The reaction MoCl5 → MoCl4* + Cl* at a full inhibitor layer of butanal (bound by butanal → C4H7O* + ½ H2; 3.8 per nm²) on clean (0001) surface of ruthenium (1.57 nm² supercell) was studied in rev-vdW-DF2//r2SCAN+rVV10 (remark: not checked against measurements; a higher saddle may lie on the way; from a constrained structure, not a true saddle; the inhibitors move aside, over an unknown barrier; the top may be a constrained point on the way into the layer), where its TS energy relative to separated reactants equals -1.00 eV and its shift of the transition-state energy by the inhibitor, inhibited less uninhibited surface, each at its best site equals 4.08 eV.
A Cu-on-Hf substitution in ordered Hf<sub>0.5</sub>Zr<sub>0.5</sub>O<sub>2</sub> [Pc] (net magnetization 3 μB (q = +2), 4 μB (q = +1), metastable geometry for q = +2) was studied in r²SCAN (remark: the same atoms are lower as another defect; may be a broken-symmetry spin state; one charge is never the lowest (negative U); the spin is unsure; one charge would lose its carrier to a band; the host itself traps this carrier about as well; this method missed its lab check), where its transition level ε(2+/+) measured from the VBM equals -0.20 eV and its transition level ε(2+/+) measured down from the CBM equals 4.67 eV.
Within r²SCAN, layered hexagonal (held flat) AlN with Zn on 8.33% of the cation sites and Si on 8.33% of the cation sites (clamped to the wurtzite phase's (0001) plane at +1% biaxial strain, one quasi-random Al40Zn4Si4N48 cell) (remark: not checked against measurements) is found to have a total energy relative to the wurtzite-structure film of 389.4 meV per formula unit.
Sb adatom on a freestanding 2H-MoS<sub>2</sub> monolayer was studied in rev-vdW-DF2 (remark: not checked against measurements), where its binding energy of the free neutral atom to the sheet (positive if bound) equals 0.50 eV.
H2O adsorbed on a full inhibitor layer of acetic acid (bound by AcOH → C2H3O* + O* + ½ H2; 3.9 per nm²) on clean (110) surface of molybdenum (supercell area 1.54 nm², p<sub>gas</sub> = 10 Pa) was studied in transition-state theory on r2SCAN+rVV10 (remark: this method missed its lab check on layers' densities and losses), where its log10 of the fractional coverage of physisorbed or chemisorbed intact molecules in equilibrium with the gas at 250 °C, not counting reactions equals -6.4.
Within r2SCAN-D4//ωB97X-D3(BJ), gaseous SF2Br (name: bromodifluorosulfur) is found to have an AIE of 8.20 eV.
Within r2SCAN+rVV10, Br<sub>2</sub>/Ir(111), clean surface (coverage 0.98 per nm², reacted: split into 2 × Br (on Ir), 1 Br-Br bond opened) (remark: this method missed its lab check) is found to have an adsorption energy of the reacted state relative to the gas-phase molecule (negative if exothermic) of -3.91 eV.
Within r2SCAN+rVV10 on rev-vdW-DF2 geometries, an ordered monolayer of the thiol C12H23F3S (R-SH → RS* + ½ H2, R = 12,12,12-trifluorododecyl) on pristine (111) facet of Cu (remark: not checked against measurements; without the metal adatoms that real thiolates bind; a small difference, which magnifies errors) is found to have a ΔE<sub>rxn</sub> per additional molecule for a coverage change from 3.04 to 3.64 nm⁻² (exothermic if negative) of -2.4 eV and a ΔE<sub>rxn</sub> per additional molecule for a coverage change from 3.64 to 4.55 nm⁻² (exothermic if negative) of -2.1 eV.